Simulation summary

compound & space group & case & method & result \\
\hline
TaPtSe3Te & Cm & - & HSE06+D3(BJ) & theoretical band gap 0.00 eV \\
Mg4La2IrRh & Amm2 & Ca substituting for Mg (next to 2 Ir, 5 La, 4 Mg and 1 Rh), 1 in 12 & r2SCAN meta-GGA & substitution energy 0.52 eV \\